First-principles data

compound & symmetry & functional & result \\
\hline
ZnAg$_2$I$_4$ & No. 82 & MN15-L & electron band mass 0.24 m_0 \\
AgScSe$_2$ & No. 113 & MS0 & E$_f$ -1.16 eV/atom \\